Calculated properties

Formula; System; Method; Remark; E_removal (easiest site found, any ligands from the surface) [eV]
Si(100)-(2×1), with one H on each dimer atom, after replacing 3.4 H per nm² by Br; removal of one surface atom as SiBr(g), 1.18 nm² cell; r2SCAN+rVV10; "not checked against measurements; an upper bound"; 6.36